compound; space group; system; functional; computed bandgap energy [eV]
CsPbI3; Cmcm; +1.6% biaxial strain in the (001) plane; DFT-LDA; 2.23